First-principles data

r2SCAN+rVV10 gives C8H4Cl2S8 [C2/m] an ωp of 0.70 eV, an rms electron group velocity at EF of 1.99 ×10⁵ m/s, a product of electrical resistivity ρ and carrier mean free path λ of 219 ×10⁻¹⁶ Ω m², a smallest principal plasma frequency of 0.39 eV, a maximum Drude plasma frequency of 1.07 eV and a figure of merit ρλ along the optimal transport axis of 106 ×10⁻¹⁶ Ω m².

DFT-r2SCAN predicts that Zn3Mg5 [P63/mcm, #193] has an ωp of 5.04 eV, an rms electron group velocity at EF of 8.88 ×10⁵ m/s, a product of electrical resistivity ρ and carrier mean free path λ of 18.4 ×10⁻¹⁶ Ω m², a smallest principal plasma frequency of 4.93 eV, a maximum Drude plasma frequency of 5.25 eV and a figure of merit ρλ along the optimal transport axis of 17.0 ×10⁻¹⁶ Ω m².

DFT-r2SCAN gives Ga6NbHf [P4/mmm, #123] an ωp of 3.48 eV, an rms electron group velocity at EF of 6.78 ×10⁵ m/s, a product of electrical resistivity ρ and carrier mean free path λ of 28.5 ×10⁻¹⁶ Ω m², a smallest principal plasma frequency of 3.14 eV, a maximum Drude plasma frequency of 3.63 eV and a figure of merit ρλ along the optimal transport axis of 26.0 ×10⁻¹⁶ Ω m².

DFT-r2SCAN gives GaRhSc2 [Fm-3m, #225] an ωp of 5.34 eV, an rms electron group velocity at EF of 6.25 ×10⁵ m/s and a product of electrical resistivity ρ and carrier mean free path λ of 11.0 ×10⁻¹⁶ Ω m².

DFT-r2SCAN gives Zr13Sc3 [Amm2, #38] an ωp of 3.72 eV, an rms electron group velocity at EF of 2.89 ×10⁵ m/s, a product of electrical resistivity ρ and carrier mean free path λ of 11.2 ×10⁻¹⁶ Ω m², a smallest principal plasma frequency of 3.63 eV, a maximum Drude plasma frequency of 3.80 eV and a figure of merit ρλ along the optimal transport axis of 10.2 ×10⁻¹⁶ Ω m².

DFT-r2SCAN predicts that CdPt3 [Cmmm, #65] has an ωp of 6.37 eV, an rms electron group velocity at EF of 5.55 ×10⁵ m/s, a product of electrical resistivity ρ and carrier mean free path λ of 7.28 ×10⁻¹⁶ Ω m², a smallest principal plasma frequency of 5.48 eV, a maximum Drude plasma frequency of 7.57 eV and a figure of merit ρλ along the optimal transport axis of 5.19 ×10⁻¹⁶ Ω m².

DFT-r2SCAN gives ZnRu3Zr4 [Pmmm, #47] an ωp of 3.90 eV, an rms electron group velocity at EF of 5.99 ×10⁵ m/s, a product of electrical resistivity ρ and carrier mean free path λ of 19.6 ×10⁻¹⁶ Ω m², a smallest principal plasma frequency of 3.17 eV, a maximum Drude plasma frequency of 4.42 eV and a figure of merit ρλ along the optimal transport axis of 15.8 ×10⁻¹⁶ Ω m².

DFT-r2SCAN gives V4Mo3Pd [P4/mmm] an ωp of 3.60 eV, an rms electron group velocity at EF of 3.23 ×10⁵ m/s, a product of electrical resistivity ρ and carrier mean free path λ of 13.7 ×10⁻¹⁶ Ω m², a smallest principal plasma frequency of 3.51 eV, a maximum Drude plasma frequency of 3.79 eV and a figure of merit ρλ along the optimal transport axis of 11.8 ×10⁻¹⁶ Ω m².

DFT-r2SCAN gives ScY3P4 [P2/c, #13] an ωp of 1.80 eV, an rms electron group velocity at EF of 5.78 ×10⁵ m/s, a product of electrical resistivity ρ and carrier mean free path λ of 91.7 ×10⁻¹⁶ Ω m², a smallest principal plasma frequency of 1.72 eV, a maximum Drude plasma frequency of 1.93 eV and a figure of merit ρλ along the optimal transport axis of 81.1 ×10⁻¹⁶ Ω m².

DFT-r2SCAN predicts that PtRhTa2 [I4/mmm, #139] has an ωp of 6.94 eV, an rms electron group velocity at EF of 6.75 ×10⁵ m/s, a product of electrical resistivity ρ and carrier mean free path λ of 7.38 ×10⁻¹⁶ Ω m², a smallest principal plasma frequency of 6.76 eV, a maximum Drude plasma frequency of 7.27 eV and a figure of merit ρλ along the optimal transport axis of 7.33 ×10⁻¹⁶ Ω m².

DFT-r2SCAN gives TiCuKSeS2 [P21/m, #11] an ωp of 0.35 eV, an rms electron group velocity at EF of 1.28 ×10⁵ m/s, a product of electrical resistivity ρ and carrier mean free path λ of 566 ×10⁻¹⁶ Ω m², a smallest principal plasma frequency of 0.12 eV, a maximum Drude plasma frequency of 0.53 eV and a figure of merit ρλ along the optimal transport axis of 268 ×10⁻¹⁶ Ω m².

DFT-r2SCAN gives Ag5PdBa6 [Cmmm, #65] an ωp of 4.03 eV, an rms electron group velocity at EF of 4.94 ×10⁵ m/s, a product of electrical resistivity ρ and carrier mean free path λ of 16.2 ×10⁻¹⁶ Ω m², a smallest principal plasma frequency of 3.91 eV, a maximum Drude plasma frequency of 4.17 eV and a figure of merit ρλ along the optimal transport axis of 15.1 ×10⁻¹⁶ Ω m².

DFT-r2SCAN gives YNb2Ru2 [I4/mmm] an ωp of 3.56 eV, an rms electron group velocity at EF of 4.01 ×10⁵ m/s, a product of electrical resistivity ρ and carrier mean free path λ of 16.2 ×10⁻¹⁶ Ω m², a smallest principal plasma frequency of 3.48 eV, a maximum Drude plasma frequency of 3.60 eV and a figure of merit ρλ along the optimal transport axis of 16.1 ×10⁻¹⁶ Ω m².

DFT-r2SCAN gives Al2Ni4NbSc [P4/mmm, #123] an ωp of 3.94 eV, an rms electron group velocity at EF of 3.44 ×10⁵ m/s, a product of electrical resistivity ρ and carrier mean free path λ of 11.5 ×10⁻¹⁶ Ω m², a smallest principal plasma frequency of 3.88 eV, a maximum Drude plasma frequency of 4.04 eV and a figure of merit ρλ along the optimal transport axis of 10.7 ×10⁻¹⁶ Ω m².

DFT-r2SCAN gives Sn2Pd6S [P-62m, #189] an ωp of 3.94 eV, an rms electron group velocity at EF of 5.82 ×10⁵ m/s, a product of electrical resistivity ρ and carrier mean free path λ of 19.1 ×10⁻¹⁶ Ω m², a smallest principal plasma frequency of 3.88 eV, a maximum Drude plasma frequency of 4.05 eV and a figure of merit ρλ along the optimal transport axis of 17.2 ×10⁻¹⁶ Ω m².

DFT-r2SCAN predicts that Zn2CuGd [Cmcm, #63] has an ωp of 4.22 eV, an rms electron group velocity at EF of 4.87 ×10⁵ m/s, a product of electrical resistivity ρ and carrier mean free path λ of 14.6 ×10⁻¹⁶ Ω m², a smallest principal plasma frequency of 3.71 eV, a maximum Drude plasma frequency of 4.62 eV and a figure of merit ρλ along the optimal transport axis of 12.1 ×10⁻¹⁶ Ω m².